DFT results

At the DFT-PBEsol level, the (100) surface of Ag4In5 in C2/m (15.0 Å film) shows an average distance from each atom to its closest neighbor of 2.835 Å, a film thickness (nucleus to nucleus) of 15.11 Å and a smallest interatomic separation of 2.750 Å.

According to DFT-r2SCAN, HfTi₃C₂ in P3̄m1, trigonal has an a-axis lattice constant of 6.228 Å and a lattice constant c of 5.040 Å.

According to rVV10, PbO in P6₃mc, hexagonal has a hole effective mass (harmonic mean over directions) of 2.071 m_0.

At the MVS level, ScHf₂Al₉ in P4/mmm, tetragonal shows a mean density of states in a window of roughly ±0.4 eV centred on EF of 0.336 states/eV per atom.